First-principles data

- NiSnAs (nickel tin arsenide) [Pmn2_1, no. 31]: r2SCAN meta-GGA interband ε2 (3 eV) 23, interband ε2 (5 eV) 7.1
- Y2PtGe (yttrium platinum germanide) [P2_1/m, no. 11]: r2SCAN meta-GGA interband ε2 (3 eV) 8.4, interband ε2 (5 eV) 9.8
- ordered Ba0.8Sr0.2Au [P4/mmm, no. 123]: r2SCAN meta-GGA interband ε2 (3 eV) 3.0, interband ε2 (5 eV) 5.7
- BaMgPtAg intermetallic [R3m, no. 160]: r2SCAN meta-GGA interband ε2 (3 eV) 9.5, interband ε2 (5 eV) 3.5
- Au5Zn6Ga intermetallic [Cmmm, no. 65]: r2SCAN meta-GGA interband ε2 (3 eV) 9.1, interband ε2 (5 eV) 3.4
- ordered LaPd2Sb0.5As1.5 [P-4m2, no. 115]: r2SCAN meta-GGA interband ε2 (0.5 eV) 72, interband ε2 (0.75 eV) 42, interband ε2 (1 eV) 22, interband ε2 (1.25 eV) 17, interband ε2 (1.5 eV) 14, interband ε2 (2 eV) 13
- Pd3Cu2Ga [Cmmm]: r2SCAN meta-GGA interband ε2 (3 eV) 9.5, interband ε2 (5 eV) 5.2
- ordered Sr4As0.5P2.5 [I-4, no. 82]: r2SCAN+rVV10 interband ε2 (3 eV) 9.9, interband ε2 (5 eV) 7.8
- Mo3C2 [R-3c]: r2SCAN meta-GGA interband ε2 (0.5 eV) 70, interband ε2 (0.75 eV) 51, interband ε2 (1 eV) 47, interband ε2 (1.25 eV) 42, interband ε2 (1.5 eV) 34, interband ε2 (2 eV) 27
- Nb2PdSe4S2 [C2/m, no. 12]: r2SCAN+rVV10 interband ε2 (0.5 eV) 5.2, interband ε2 (0.75 eV) 3.8, interband ε2 (1 eV) 6.4, interband ε2 (1.25 eV) 5.0, interband ε2 (1.5 eV) 4.4, interband ε2 (2 eV) 9.0
- Ba2Sn2As2P [C2/m, no. 12]: r2SCAN+rVV10 interband ε2 (3 eV) 17, interband ε2 (5 eV) 8.9
- Ti3PtC2 (titanium platinum carbide) [P6_3/mmc, no. 194]: r2SCAN meta-GGA interband ε2 (0.5 eV) 59, interband ε2 (0.75 eV) 37, interband ε2 (1 eV) 29, interband ε2 (1.25 eV) 22, interband ε2 (1.5 eV) 22, interband ε2 (2 eV) 24
- SrCa2YPt intermetallic [P4/mmm, no. 123]: r2SCAN meta-GGA interband ε2 (3 eV) 4.4, interband ε2 (5 eV) 2.7
- WRh6Sn intermetallic [P4/mmm, no. 123]: r2SCAN meta-GGA interband ε2 (0.5 eV) 51, interband ε2 (0.75 eV) 37, interband ε2 (1 eV) 51, interband ε2 (1.25 eV) 58, interband ε2 (1.5 eV) 54, interband ε2 (2 eV) 43
- ScZrCo2 intermetallic [Fm-3m, no. 225]: r2SCAN meta-GGA interband ε2 (0.5 eV) 25, interband ε2 (0.75 eV) 11, interband ε2 (1 eV) 5.9, interband ε2 (1.25 eV) 9.5, interband ε2 (1.5 eV) 14, interband ε2 (2 eV) 16
- ScFe2 intermetallic [Fd-3m, no. 227]: r2SCAN meta-GGA interband ε2 (3 eV) 13, interband ε2 (5 eV) 9.7
- Ni4Zn3Sn intermetallic [I4/mmm, no. 139]: r2SCAN meta-GGA interband ε2 (0.5 eV) 41, interband ε2 (0.75 eV) 13, interband ε2 (1 eV) 11, interband ε2 (1.25 eV) 16, interband ε2 (1.5 eV) 15, interband ε2 (2 eV) 10
- AuZn2Sn [Cm]: r2SCAN meta-GGA interband ε2 (3 eV) 12, interband ε2 (5 eV) 3.4
- Sr6Ag2Ga intermetallic [Fmmm, no. 69]: r2SCAN meta-GGA interband ε2 (3 eV) 3.6, interband ε2 (5 eV) 3.2
- ThB6 (thorium boride) [Pm-3m, no. 221]: r2SCAN meta-GGA interband ε2 (3 eV) 7.0, interband ε2 (5 eV) 9.2
- LaTiAsO [P4/nmm, no. 129]: r2SCAN meta-GGA interband ε2 (3 eV) 7.3, interband ε2 (5 eV) 6.0
- Ti4GaC2Bi [P-6m2, no. 187]: r2SCAN meta-GGA interband ε2 (3 eV) 14, interband ε2 (5 eV) 12
- HfTi4Zn intermetallic [P4/mmm, no. 123]: r2SCAN meta-GGA interband ε2 (0.5 eV) 69, interband ε2 (0.75 eV) 36, interband ε2 (1 eV) 36, interband ε2 (1.25 eV) 35, interband ε2 (1.5 eV) 29, interband ε2 (2 eV) 19
- Mg8RuPd2 intermetallic [Immm, no. 71]: r2SCAN meta-GGA interband ε2 (3 eV) 9.5, interband ε2 (5 eV) 4.0
- Ca3Rh2Zn4 [C2/m]: r2SCAN meta-GGA interband ε2 (0.5 eV) 50, interband ε2 (0.75 eV) 45, interband ε2 (1 eV) 41, interband ε2 (1.25 eV) 27, interband ε2 (1.5 eV) 20, interband ε2 (2 eV) 16
- RuIr5B4 [C2/m]: r2SCAN meta-GGA interband ε2 (3 eV) 14, interband ε2 (5 eV) 11
- YIr3B (yttrium iridium boride) [Pm-3m, no. 221]: r2SCAN meta-GGA interband ε2 (3 eV) 19, interband ε2 (5 eV) 12
- Nb14InSn [Cmmm]: r2SCAN meta-GGA interband ε2 (0.5 eV) 93, interband ε2 (0.75 eV) 58, interband ε2 (1 eV) 47, interband ε2 (1.25 eV) 42, interband ε2 (1.5 eV) 38, interband ε2 (2 eV) 24
- MgIrZnSi (magnesium iridium zinc silicide) [P-6m2, no. 187]: r2SCAN meta-GGA interband ε2 (3 eV) 11, interband ε2 (5 eV) 9.8
- YNiSi (yttrium nickel silicide) [I4_1md, no. 109]: r2SCAN meta-GGA interband ε2 (0.5 eV) 53, interband ε2 (0.75 eV) 38, interband ε2 (1 eV) 35, interband ε2 (1.25 eV) 26, interband ε2 (1.5 eV) 21, interband ε2 (2 eV) 13
- Ba8AgAu2N (barium silver gold nitride) [Cmmm, no. 65]: r2SCAN meta-GGA interband ε2 (3 eV) 3.4, interband ε2 (5 eV) 3.5
- Sr3Ni2Ge3 (strontium nickel germanide) [Cmcm, no. 63]: r2SCAN meta-GGA interband ε2 (3 eV) 8.1, interband ε2 (5 eV) 6.6